r2SCAN shifted to the HSE06 gap run on CdSeO4 (cadmium selenate) (space group Pmn21) finished: long-wavelength index of refraction = 1.81, high-frequency dielectric constant ε∞ = 3.29, refractive index at 589 nm = 1.84, long-wavelength Δn = 0.035, optical birefringence at 589 nm = 0.036, νd = 42
r2SCAN shifted to the HSE06 gap run on ScPO4 (scandium phosphate) (space group P6422) finished: long-wavelength index of refraction = 1.54, high-frequency dielectric constant ε∞ = 2.36, refractive index at 589 nm = 1.55, long-wavelength Δn = 0.011, optical birefringence at 589 nm = 0.012, νd = 49
r2SCAN+rVV10 shifted to the HSE06 gap run on LiGaPaBr6 (space group P-31c) finished: long-wavelength index of refraction = 1.89, high-frequency dielectric constant ε∞ = 3.56, refractive index at 589 nm = 1.93, long-wavelength Δn = 0.002, optical birefringence at 589 nm = 0.000, νd = 28
r2SCAN shifted to the HSE06 gap run on TlTiO(PO4) (thallium titanyl phosphate) (space group Pna21) finished: long-wavelength index of refraction = 2.02, high-frequency dielectric constant ε∞ = 4.09, refractive index at 589 nm = 2.09, long-wavelength Δn = 0.053, optical birefringence at 589 nm = 0.064, νd = 21
r2SCAN shifted to the HSE06 gap run on Cs3Rb3Zn2O5 (space group Cm) finished: long-wavelength index of refraction = 1.80, high-frequency dielectric constant ε∞ = 3.22, refractive index at 589 nm = 1.85, long-wavelength Δn = 0.062, optical birefringence at 589 nm = 0.085, νd = 18
r2SCAN+rVV10 shifted to the HSE06 gap run on Rb2CaCuCl5 (space group Cmc21) finished: long-wavelength index of refraction = 1.67, high-frequency dielectric constant ε∞ = 2.78, refractive index at 589 nm = 1.69, long-wavelength Δn = 0.030, optical birefringence at 589 nm = 0.036, νd = 42
r2SCAN+rVV10 shifted to the HSE06 gap run on C7H12ClCuN5O6 (space group P-1) finished: long-wavelength index of refraction = 1.76, high-frequency dielectric constant ε∞ = 3.11, refractive index at 589 nm = 1.82, long-wavelength Δn = 0.312, optical birefringence at 589 nm = 0.369, νd = 16
r2SCAN+rVV10 shifted to the HSE06 gap run on Tl2TbHoSe4 (space group P2/m) finished: long-wavelength index of refraction = 2.73, high-frequency dielectric constant ε∞ = 7.46, refractive index at 589 nm = 2.98, long-wavelength Δn = 0.094, optical birefringence at 589 nm = 0.121, absorption threshold for vertical transitions at α = 1 μm⁻¹ = 2.90 eV